Calculated properties

O-covered Mo(110) (0.50 ML, threefold sites, 2×1), surface Mo atom (bonded to H, O and 10 Mo; 1.2 Å below the adsorbate-free surface's top heavy atom; one of 2 alike) beside reacted AsH3 (split into AsH (on Mo) and 2 × H (on Mo)), coverage 0.89 per nm² by r2SCAN+rVV10 (remark: other products may be lower) => bond length Mo-H 1.99 Å, bond length Mo-O 2.04 Å, shortest bond length Mo-Mo 2.61 Å, longest bond length Mo-Mo 3.22 Å